Task: estimate the r2SCAN+rVV10 result for PdCoO2 (01-12) on a Fe2B (101) substrate.
Answer: work of separation 2.63 J/m², shortest distance across 1.47 Å and contact potential 0.824 eV

Q: What does r2SCAN+rVV10 give for ZrIr3 (100) on an AlB2 (10-12) substrate?
A: The work of separation is 5.34 J/m², the shortest distance across is 2.04 Å and the contact potential is 0.112 eV.

Q: What does r2SCAN+rVV10 give for Hf3Al3C5 (0001) on a Nb6C5 (021) substrate?
A: The work of separation is 3.08 J/m², the shortest distance across is 1.99 Å and the contact potential is 0.622 eV.

Q: What does r2SCAN+rVV10 give for Cr (111) on an YOF (0001) substrate (remark: this method failed a lab check: work of separation)?
A: The work of separation is 0.603 J/m².

Q: What does r2SCAN+rVV10 give for Tc (0001) on a Mo2GaC (0001) substrate?
A: The work of separation is 5.42 J/m², the shortest distance across is 2.55 Å and the contact potential is 0.144 eV.

Task: estimate the r2SCAN+rVV10 result for GaP (110) on a PdS (101) substrate, fit 2.
Answer: work of separation 1.37 J/m², shortest distance across 2.25 Å and interface dipole -0.479 eV

Task: estimate the r2SCAN+rVV10 result for ZnSe (100) on a NdOBr (001) substrate.
Answer: work of separation 0.417 J/m², shortest distance across 2.94 Å and interface dipole 0.358 eV

Q: What does r2SCAN+rVV10 give for Fm-3m ZrN(100) on R-3 MgPSe3(0001) (remark: this method failed a lab check: work of separation)?
A: The work of separation is 1.28 J/m².

Q: What does r2SCAN+rVV10 give for ZnTe (110) on a Tl2O (0001) substrate?
A: The work of separation is 0.223 J/m², the shortest distance across is 3.83 Å and the interface dipole is -0.0152 eV.

Q: What does r2SCAN+rVV10 give for Au (111) on a Ta2Ni (211) substrate, fit 3?
A: The work of separation is 4.07 J/m², the shortest distance across is 2.51 Å and the contact potential is 1.07 eV.

Task: estimate the r2SCAN+rVV10 result for Pb (111) on a GdInO3 (11-20) substrate (remark: this method failed a lab check: work of separation).
Answer: work of separation 0.776 J/m²

Q: What does r2SCAN+rVV10 give for TeO3 (01-12) on a rhombohedral Al2O3 (01-12) substrate?
A: The work of separation is 2.05 J/m², the shortest distance across is 1.71 Å and the interface dipole is 3.00 eV.

Q: What does r2SCAN+rVV10 give for AlP (110) on a K2Pt (111) substrate, fit 2?
A: The work of separation is 0.272 J/m², the shortest distance across is 3.16 Å and the interface dipole is 1.51 eV.

Task: estimate the r2SCAN+rVV10 result for SnSe2 (0001) on a LaNbO4 (22-1) substrate.
Answer: work of separation 0.456 J/m², shortest distance across 2.62 Å and interface dipole 0.0647 eV

Task: estimate the r2SCAN+rVV10 result for Cu2CdSiTe4 (001) on a Bi2O2Se (101) substrate.
Answer: work of separation 0.468 J/m², shortest distance across 1.92 Å and interface dipole 1.10 eV

Q: What does r2SCAN+rVV10 give for P63/mmc BaNiO3(10-10) on P63/mmc MoS2(0001)?
A: The work of separation is 0.362 J/m², the shortest distance across is 3.40 Å and the interface dipole is -0.659 eV.

Q: What does r2SCAN+rVV10 give for GaP (110) on a SrTiO3 (110) substrate?
A: The work of separation is 1.26 J/m², the shortest distance across is 1.97 Å and the interface dipole is 1.72 eV.

Q: What does r2SCAN+rVV10 give for MgPSe3 (0001) on a MoSe2 (0001) substrate?
A: The work of separation is 0.270 J/m², the shortest distance across is 3.63 Å and the interface dipole is -0.0338 eV.

Task: estimate the r2SCAN+rVV10 result for Mg (0001) on a Sb2Te (0001) substrate.
Answer: work of separation 0.609 J/m², shortest distance across 2.86 Å and contact potential -0.477 eV

Q: What does r2SCAN+rVV10 give for ZrSi2 (001) on an Al4CO4 (010) substrate (remark: this method failed a lab check: work of separation)?
A: The work of separation is 0.980 J/m².

Task: estimate the r2SCAN+rVV10 result for Ni2Si (001) on a Pt (111) substrate.
Answer: work of separation 4.51 J/m², shortest distance across 2.31 Å and contact potential -0.824 eV

Task: estimate the r2SCAN+rVV10 result for F-43m CdS(110) on P63/mmc InGaO3(11-20).
Answer: work of separation 0.928 J/m², shortest distance across 2.24 Å and interface dipole 1.06 eV

Task: estimate the r2SCAN+rVV10 result for BeO (10-10) on a SrGeTeO6 (11-20) substrate.
Answer: work of separation 1.06 J/m², shortest distance across 1.62 Å and interface dipole 0.772 eV

Task: estimate the r2SCAN+rVV10 result for AlGaAs2 (100) [zincblende (110)] on a La2Zr2O7 (110) substrate, fit 2.
Answer: work of separation 1.10 J/m², shortest distance across 1.79 Å and interface dipole 1.93 eV